DFT results

When Cu3PSe4 in P-43m is calculated with r2SCAN, the density of states within about 0.2 eV of the Fermi level is 0.313 states/eV per atom.